| Formula | Space group | Case | Method | Remark | Result |
|---|---|---|---|---|---|
| CoCu (1 0 0) surface | No. 129 | d_slab = 3.6 Å | DFT (PBEsol) | - | mean density of states in a window of roughly ±0.2 eV centred on EF 0.934 states/eV per atom; spin polarization ratio near the Fermi energy -61.60 %; maximum local spin moment 1.766 μ_B |
| ScGaAl2N4 | No. 65 | silicon on the gallium site, substitution level 1/4 | hybrid DFT (HSE06) | doubtful: it includes the strain energy of another functional's geometry | substitution energy E_sub 0.2 eV |
| CoSnF6 | No. 148 | copper on the cobalt site, substitution level 1/4 | PBEsol+DMFT | - | maximum PM-phase persistent d-shell moment 2.920 μ_B; largest equal-time local magnetic moment of any d shell 2.934 μ_B |
| In3Al2P4Sb | No. 8 | neutral indium-on-aluminum antisite defect (next to 3 P and 1 Sb), calculated in a cell of 30 atoms | DFT (r2SCAN) | - | average outward breathing displacement of the defect's nearest neighbours 0.139 angstrom; max. displacement of host atoms 0.156 angstrom |
| Ag2TeI4 (1 0 0) surface | No. 87 | d_slab = 12.0 Å | DFT (PBEsol) | - | ionisation energy 6.0 eV |
| Mn2Ga2Sn (10-10) surface | No. 164 | d_slab = 11.3 Å | DFT (PBEsol) | - | E_surf 1.5 J m-2 |
| CuF3 | P6322 | neutral O interstitial, 24-atom cell, Cu-rich | DFT (PBEsol) | doubtful | ΔEf 1.7 eV |
| Be2Cl3I | No. 8 | neutral iodine-on-chlorine antisite defect (site 2 of 3), vs. pure elements, 36 atoms/cell | r2SCAN+D3(BJ) | - | ΔEf 1.3 eV |